Simulation summary

formula & symmetry & case & method & remark & result \\
\hline
LaAgC & P4/nmm & on the lattice of LaAgO & r2SCAN & - & mean density of states in a window of roughly ±0.2 eV centred on E_F 0.483 states/eV per atom \\
MnCo4Ga5 & P4/mmm & - & PBEsol & - & mean density of states in a window of roughly ±0.2 eV centred on E_F 0.478 states/eV per atom; spin polarization near E_F 1.17 %; highest spin magnetic moment among all atomic sites 2.358 Bohr magnetons; MAE (positive for easy axis) 0.051 meV/atom; E_MCA/V (easy axis positive) 0.690 MJ/m³; element-resolved orbital moment for the most magnetic element 0.027 Bohr magnetons \\
Cu2Ag & P63/mmc & - & optB86b-vdW & - & mean density of states in a window of roughly ±0.2 eV centred on E_F 0.278 states/eV per atom \\
Rh7Al & Fm-3m & -2.25% biaxial strain in the (001) plane, other dimensions held & r2SCAN & - & mean density of states in a window of roughly ±0.2 eV centred on E_F 0.881 states/eV per atom; E_strain 28.53 meV/atom; half-trace of the in-plane stress tensor (compression negative) -15.36 GPa \\
ScTe2 & Immm & +1% uniaxial strain along [010] & LDA & - & mean density of states in a window of roughly ±0.2 eV centred on E_F 0.350 states/eV per atom \\
Zr2V2B3 & C2/m & - & PBEsol & - & mean density of states in a window of roughly ±0.2 eV centred on E_F 0.661 states/eV per atom \\
GeZr2C2Sn & I-4m2 & - & PBEsol & - & mean density of states in a window of roughly ±0.2 eV centred on E_F 0.490 states/eV per atom \\
LaNiO3 & R-3c & +3% biaxial strain in the (0001) plane, other dimensions held & PBEsol & - & mean density of states in a window of roughly ±0.2 eV centred on E_F 0.453 states/eV per atom; E_strain 23.65 meV/atom; half-trace of the in-plane stress tensor (compression negative) 11.12 GPa \\
Cd2PbSiAs4 & I-42m & - & r2SCAN & - & mean density of states in a window of roughly ±0.2 eV centred on E_F 0.180 states/eV per atom \\
Hf6CoTe2 & P-62m & on the lattice of Hf6CoSe2 & HSE06 & - & mean density of states in a window of roughly ±0.2 eV centred on E_F 0.384 states/eV per atom \\
ZrAl6 & Fm-3m & - & MS2 & doubtful & mean density of states in a window of roughly ±0.2 eV centred on E_F 0.463 states/eV per atom \\
Sc2RuPt & Fm-3m & - & r2SCAN & - & mean density of states in a window of roughly ±0.2 eV centred on E_F 0.261 states/eV per atom; mean magnitude of the group velocity on the Fermi surface 5.500 10⁵ m/s; arithmetic mean of the Voigt and Reuss shear moduli 64.43 GPa; Young's modulus (Voigt–Reuss–Hill average) 170.2 GPa; elastic constant C11 233.9 GPa; elastic constant C12 120.9 GPa \\
hexagonal ZrRuAs & - & - & PBEsol & - & mean density of states in a window of roughly ±0.2 eV centred on E_F 0.646 states/eV per atom \\
RuSe4 & C2/m & +1.5% biaxial strain in the (001) plane & r²SCAN+rVV10 & - & mean density of states in a window of roughly ±0.2 eV centred on E_F 0.268 states/eV per atom; E_strain 4.345 meV/atom; half-trace of the in-plane stress tensor (compression negative) 2.239 GPa \\
GePb2C2Sn & I-4m2 & - & r2SCAN & - & mean density of states in a window of roughly ±0.2 eV centred on E_F 0.412 states/eV per atom \\
SrCaPt4Sb4 & P4mm & +3% biaxial strain in the (001) plane & rSCAN & doubtful & mean density of states in a window of roughly ±0.2 eV centred on E_F 0.499 states/eV per atom \\
Fe5Co2Ni & Cmm2 & +2% uniaxial strain along [100] & SOGGA & - & mean density of states in a window of roughly ±0.2 eV centred on E_F 1.143 states/eV per atom; spin polarization near E_F -35.20 %; highest spin magnetic moment among all atomic sites 2.409 Bohr magnetons \\
GaAl3N2As2 & Cm & -0.5% biaxial strain in the (010) plane & PBEsol & - & mean density of states in a window of roughly ±0.2 eV centred on E_F 0.035 states/eV per atom; E_strain 0.329 meV/atom; half-trace of the in-plane stress tensor (compression negative) -0.758 GPa \\
B11 TiAu & - & +2% biaxial strain in the (001) plane & r2SCAN & - & mean density of states in a window of roughly ±0.2 eV centred on E_F 0.528 states/eV per atom; mean magnitude of the group velocity on the Fermi surface 3.992 10⁵ m/s; E_strain 6.995 meV/atom; half-trace of the in-plane stress tensor (compression negative) 3.615 GPa \\
Cu3Ag2In & C2 & on the lattice of Ag2Au3In & optPBE-vdW & - & mean density of states in a window of roughly ±0.2 eV centred on E_F 0.347 states/eV per atom \\
Ta4NbMo5 & P4/mmm & - & TPSS & - & mean density of states in a window of roughly ±0.2 eV centred on E_F 0.667 states/eV per atom \\
Ni3Sn4 & C2/m & -3.6% uniaxial strain along [100], other dimensions held & PBEsol & doubtful: the average over energy may be far from the value at the Fermi level itself, and can even change the other way & mean density of states in a window of roughly ±0.2 eV centred on E_F 0.390 states/eV per atom \\
Ru7Al & Fm-3m & +6.75% shear strain between [110] and [001] & PBEsol & doubtful & mean density of states in a window of roughly ±0.2 eV centred on E_F 1.113 states/eV per atom; E_strain 35.85 meV/atom \\
HgI & Pm-3m & at 0.5 GPa & PBEsol & - & mean density of states in a window of roughly ±0.2 eV centred on E_F 0.326 states/eV per atom; mean magnitude of the group velocity on the Fermi surface 8.720 10⁵ m/s \\